Computed values

Within RPBE, diffusion of Ag along the Σ9 (221)[1-10] symmetric tilt grain boundary of fcc Cu (remark: the same calculation in r2SCAN missed its lab check) is found to have a total activation energy for diffusion along [11-4] of 0.98 eV.